formula & symmetry & method & polycrystalline transverse sound velocity [km s⁻¹] & θ$_D$ from the mean sound velocity [K] \\
\hline
ordered Ta$_{0.5}$Nb$_{0.5}$CoP & Pmn2$_1$, No. 31 & SevenNet-l3i5 (machine-learned potential) & 2.867 & 409.8 \\